DFT results

Compound	Space group	Case	Functional	Remark	Result
amorphous SiO2 with 4.1 OH per nm²	-	C atom (in C6H16NSi; bonded to 3 H and Si; one of 2 alike) of the adsorbed product of the step O-H* + SiMe3(NEt2) → O-SiMe2(NEt2)* + CH4, coverage 0.69 per nm²	r2SCAN on r2SCAN+rVV10 geometries	one small patch, and a learned potential made the glass; the surface is metastable, as it has a lower form; the product may have lower forms	Bader atomic charge q(C) in the electronic ground state -0.73 e; net Bader charge of the core-ionized carbon atom, core-hole charge included -1.40 e; change in adsorbate Bader electron population from the ground state to the core-hole state (overestimates electron transfer) 0.07; max–min spread in initial-state C 1s chemical shifts among like atoms 0.09 eV
cubic BN	F-43m	carbon-for-boron substitution complexed with interstitial hydrogen (C(B)–H(i)), charge 0, atom: C with 1 H at 1.08 Å and 3 N at 1.48 Å, part of the defect	r²SCAN	-	ground-state q_Bader(C) 0.64 e
clean Si(100)-p(2×2) with buckled dimers	-	C atom (bonded to 2 H and 2 C; 2.9 Å above the adsorbate-free surface's top heavy atom) of intact adsorbed BuSH, coverage = 0.85/nm2	r2SCAN on r2SCAN+rVV10 geometries	-	Bader atomic charge q(C) in the electronic ground state 0.08 e; net Bader charge of the core-ionized carbon atom, core-hole charge included -1.08 e; change in adsorbate Bader electron population from the ground state to the core-hole state (overestimates electron transfer) 0.15
H/Ru(0001) (1 ML, fcc hollow)	-	C atom (in CH3O; bonded to 3 H and O) of reacted HCHO (turned into CH3O (with H from the slab, on Ru)), coverage = 0.99/nm2	r2SCAN on r2SCAN+rVV10 geometries	other products may be lower	Bader atomic charge q(C) in the electronic ground state 0.49 e; net Bader charge of the core-ionized carbon atom, core-hole charge included -0.60 e; change in adsorbate Bader electron population from the ground state to the core-hole state (overestimates electron transfer) 0.45
CoSi2(111) without adsorbates, its outer trilayer consisting of one Co plane between two Si planes	-	C atom (bonded to 2 O and C) of intact adsorbed acetic acid, coverage = 0.91/nm2	r2SCAN on r2SCAN+rVV10 geometries	at best metastable, as a reacted form is lower	Bader atomic charge q(C) in the electronic ground state 1.57 e; net Bader charge of the core-ionized carbon atom, core-hole charge included 0.31 e; change in adsorbate Bader electron population from the ground state to the core-hole state (overestimates electron transfer) 1.07
4H-SiC	P63mc	interstitial C next to interstitial C, 4H polytype, charge 0, on the C site with 4 Si at 1.88 to 1.90 Å, atom: C with 1 C at 1.45 Å and 3 Si at 1.82 to 1.86 Å, bonded to the defect's own C	r²SCAN	-	ground-state q_Bader(C) -1.98 e; change in C Bader charge relative to the perfect crystal 0.75 e
non-crystalline InGaZnO4 carrying 6.9 OH per nm² of surface	-	C atom (in C5HF6O2; bonded to 3 F and C; one of 2 alike) of reacted hexafluoroacetylacetone (enol) (split into C5HF6O2 (on Ga) and H (on O)), coverage = 0.86/nm2	r2SCAN on r2SCAN+rVV10 geometries	one small patch, and a learned potential made the glass; the surface is metastable, as it has a lower form; other products may be lower	Bader atomic charge q(C) in the electronic ground state 1.87 e; max–min spread in initial-state C 1s chemical shifts among like atoms 0.20 eV
bare Co(0001)	-	C atom (bonded to 3 H and Si; one of 3 alike) of intact adsorbed SiMe3Cl, coverage 1.19 per nm²	r2SCAN on r2SCAN+rVV10 geometries	at best metastable, as a reacted form is lower	Bader atomic charge q(C) in the electronic ground state -0.79 e; max–min spread in initial-state C 1s chemical shifts among like atoms 0.15 eV
clean NiAl(110)	-	C atom (bonded to N and 2 C; 3.8 Å above the adsorbate-free surface's top heavy atom) of intact adsorbed benzotriazole, coverage = 1.08/nm2	r2SCAN on r2SCAN+rVV10 geometries	-	Bader atomic charge q(C) in the electronic ground state 0.27 e; net Bader charge of the core-ionized carbon atom, core-hole charge included -0.81 e; change in adsorbate Bader electron population from the ground state to the core-hole state (overestimates electron transfer) 0.88
bare Ir(111)	-	C atom (in CH; bonded to H, and to 3 Ir of the surface) of reacted CH2 (split into CH (on Ir) and H (on Ir)), coverage 0.98 per nm²	r2SCAN on r2SCAN+rVV10 geometries	other products may be lower	Bader atomic charge q(C) in the electronic ground state -0.40 e; net Bader charge of the core-ionized carbon atom, core-hole charge included -0.96 e; change in adsorbate Bader electron population from the ground state to the core-hole state (overestimates electron transfer) 1.24
bare RuAl(110)	-	C atom (bonded to 2 H, C and Al) of intact adsorbed AlEt3, coverage 1.00 per nm²	r2SCAN on r2SCAN+rVV10 geometries	-	Bader atomic charge q(C) in the electronic ground state -0.62 e; net Bader charge of the core-ionized carbon atom, core-hole charge included -1.30 e; change in adsorbate Bader electron population from the ground state to the core-hole state (overestimates electron transfer) 0.57
cubic InP	F-43m	substitutional C on the P sublattice at an anti-phase boundary on (110), laterally displaced from the ideal structure, net charge -1 e (e > 0)	r²SCAN	-	net atomic charge of C from Bader analysis, site nearest the fault plane -1.44 e; shortest interatomic distance from C at the site adjacent to the fault plane (closest site) 1.857 angstrom; Bader charge of C far from the fault -1.38 e; distance between C and its closest neighboring atom, far from the fault 2.22 angstrom
gaseous diisopropyltellurium (Te(iPr)2)	-	C atom (bonded to 3 H and C; one of 4 alike), free molecule	r2SCAN on r2SCAN+rVV10 geometries	-	Bader atomic charge q(C) in the electronic ground state -0.01 e; net Bader charge of the core-ionized carbon atom, core-hole charge included -1.07 e
hydroxyl-covered hexagonal La2O3(0001) bearing 10.0 OH groups per square nanometer	-	C atom (in C2H5S; bonded to 3 H and C) of reacted EtSH (split into C2H5S (on La) and H (on O)), coverage = 0.83/nm2	r2SCAN on r2SCAN+rVV10 geometries	one of several forms of this termination; the surface is metastable, as it has a lower form; other products may be lower; a little less sure, as it converged slowly	net Bader charge of the core-ionized carbon atom, core-hole charge included -1.09 e; change in adsorbate Bader electron population from the ground state to the core-hole state (overestimates electron transfer) 0.11
β-Si3N4	P63/m	boron-for-silicon substitution complexed with a carbon-for-nitrogen substitution (BSi–CN), charge +2, on the N site with 3 Si at 1.73 Å, atom: C with 1 N at 1.35 Å and 2 Si at 1.91 to 1.93 Å, part of the defect	r²SCAN	-	ground-state q_Bader(C) -0.54 e
(-111)-oriented monoclinic HfO2 after surface hydroxylation (2.3 × 10¹⁴ terminal and 2.3 × 10¹⁴ bridging OH groups/cm²)	-	C atom (bonded to H, N and 2 C; one of 2 alike) of intact adsorbed SiH3(NiPr2), coverage = 0.76/nm2	r2SCAN on r2SCAN+rVV10 geometries	-	Bader atomic charge q(C) in the electronic ground state 0.38 e; net Bader charge of the core-ionized carbon atom, core-hole charge included -0.71 e; change in adsorbate Bader electron population from the ground state to the core-hole state (overestimates electron transfer) 0.14
bare Rh(111)	-	C atom (bonded to F and 2 C, and to Rh of the surface; one of 2 alike) of intact adsorbed hexafluorobutadiene, coverage 1.01 per nm²	r2SCAN on r2SCAN+rVV10 geometries	-	Bader atomic charge q(C) in the electronic ground state 0.52 e; net Bader charge of the core-ionized carbon atom, core-hole charge included -0.38 e; change in adsorbate Bader electron population from the ground state to the core-hole state (overestimates electron transfer) 0.98
gaseous N,N'-diisopropyl-N'',N''-dimethylguanidine (Hguan)	-	C atom (bonded to 3 H and C; C-C 1.52 Å; one of 2 alike), free molecule	r2SCAN on r2SCAN+rVV10 geometries	-	Bader atomic charge q(C) in the electronic ground state 0.01 e; net Bader charge of the core-ionized carbon atom, core-hole charge included -1.08 e; max–min spread in initial-state C 1s chemical shifts among like atoms 0.19 eV
beta-Ga2O3 (010) (clean surface)	-	C atom (in C5HF6O2; bonded to 3 F and C; C-F 1.31 to 1.42 Å, C-C 1.57 Å) of reacted hexafluoroacetylacetone (enol) (split into C5HF6O2 (on Ga and O) and H (on O)), coverage = 0.73/nm2	r2SCAN on r2SCAN+rVV10 geometries	the surface is metastable, as it has a lower form; other products may be lower; less sure, as electrons probably drifted into a level that the hole pulls down	net Bader charge of the core-ionized carbon atom, core-hole charge included 0.93 e; change in adsorbate Bader electron population from the ground state to the core-hole state (overestimates electron transfer) 0.23
clean (111) surface of copper	-	C atom (bonded to 3 H and Si) of intact adsorbed SiH3Me, coverage = 1.14/nm2	r2SCAN on r2SCAN+rVV10 geometries	-	Bader atomic charge q(C) in the electronic ground state -0.70 e; net Bader charge of the core-ionized carbon atom, core-hole charge included -1.38 e; change in adsorbate Bader electron population from the ground state to the core-hole state (overestimates electron transfer) 0.57
bare W(110)	-	C atom (in C8H23N4Zr; bonded to H and N, and to 3 W of the surface) of reacted Zr(NMe2)4 (split into C8H23N4Zr (on W) and H (on W)), coverage 0.88 per nm²	r2SCAN on r2SCAN+rVV10 geometries	other products may be lower	Bader atomic charge q(C) in the electronic ground state -0.40 e; net Bader charge of the core-ionized carbon atom, core-hole charge included -0.98 e; change in adsorbate Bader electron population from the ground state to the core-hole state (overestimates electron transfer) 0.89
gaseous tetraethoxysilane (Si(OEt)4)	-	C atom (bonded to 3 H and C; one of 4 alike), isolated molecule	r2SCAN on r2SCAN+rVV10 geometries	-	Bader atomic charge q(C) in the electronic ground state -0.02 e; net Bader charge of the core-ionized carbon atom, core-hole charge included -1.10 e
clean (110) surface of molybdenum	-	C atom (bonded to 2 H, C and S) of intact adsorbed BuSH, coverage = 0.89/nm2	r2SCAN on r2SCAN+rVV10 geometries	at best metastable, as a reacted form is lower	Bader atomic charge q(C) in the electronic ground state -0.10 e; net Bader charge of the core-ionized carbon atom, core-hole charge included -1.08 e; change in adsorbate Bader electron population from the ground state to the core-hole state (overestimates electron transfer) 0.70
hydroxylated α-Al2O3(0001) surface with 15.3 bridging OH groups per nm²	-	C atom (in C4H10AlO; bonded to 3 H and C; one of 2 alike) of the adsorbed product of the step O-H* + AlMe2(OiPr) → O-AlMe(OiPr)* + CH4, coverage = 0.73/nm2	r2SCAN on r2SCAN+rVV10 geometries	the product may have lower forms	Bader atomic charge q(C) in the electronic ground state -0.01 e; net Bader charge of the core-ionized carbon atom, core-hole charge included -1.11 e; change in adsorbate Bader electron population from the ground state to the core-hole state (overestimates electron transfer) 0.07; max–min spread in initial-state C 1s chemical shifts among like atoms 0.28 eV
gaseous bis(1-dimethylamino-2-methyl-2-propoxo)tin (Sn(dmamp)2)	-	C atom (bonded to 2 H, N and C; one of 2 alike), free molecule	r2SCAN on r2SCAN+rVV10 geometries	-	Bader atomic charge q(C) in the electronic ground state 0.39 e; net Bader charge of the core-ionized carbon atom, core-hole charge included -0.75 e
gaseous tris(acetylacetonato)aluminium (Al(acac)3)	-	C atom (bonded to H and 2 C; one of 3 alike), free molecule	r2SCAN on r2SCAN+rVV10 geometries	-	Bader atomic charge q(C) in the electronic ground state 0.07 e; net Bader charge of the core-ionized carbon atom, core-hole charge included -1.29 e
2H-WS2	P63/mmc	C on S's site next to interstitial H, 2H polytype, at the measured lattice, charge -1, atom: C with 1 H at 1.09 Å and 3 W at 2.11 Å, part of the defect	r²SCAN	-	ground-state q_Bader(C) -0.96 e
clean GaAs(110)	-	C atom (bonded to 2 H, C and S) of intact adsorbed EtSH, coverage = 0.74/nm2	r2SCAN on r2SCAN+rVV10 geometries	-	Bader atomic charge q(C) in the electronic ground state -0.12 e
clean NiSi(010) slab (Miller indices referred to the Pnma cell with b shortest)	-	C atom (in CF2; bonded to 2 F, and to 2 Si of the surface) of reacted CF3 (split into CF2 (on Si) and F (on Si)), coverage = 0.89/nm2	r2SCAN on r2SCAN+rVV10 geometries	the thin slab distorts; the surface is metastable, as it has a lower form; other products may be lower	Bader atomic charge q(C) in the electronic ground state 0.09 e; net Bader charge of the core-ionized carbon atom, core-hole charge included -0.21 e; change in adsorbate Bader electron population from the ground state to the core-hole state (overestimates electron transfer) 0.68
monoclinic HfZrO4	Pc	carbon-for-oxygen substitution complexed with a carbon-for-oxygen substitution (CO–CO), polar orthorhombic phase, Hf and Zr in alternate (001) planes, charge -2, on the O site with 2 Hf at 2.12 to 2.24 Å and 2 Zr at 2.15 to 2.26 Å and the O site with 2 Zr at 2.03 to 2.16 Å and 1 Hf at 2.13 Å, atom: C with 1 C at 1.52 Å, 2 Hf at 2.15 to 2.24 Å and 2 Zr at 2.16 to 2.29 Å, part of the defect	r²SCAN	-	ground-state q_Bader(C) -1.40 e
clean (101)-oriented anatase-type TiO2 surface	-	C atom (bonded to H and 2 O) of intact adsorbed HCOOH, coverage = 0.86/nm2	r2SCAN on r2SCAN+rVV10 geometries	-	Bader atomic charge q(C) in the electronic ground state 1.69 e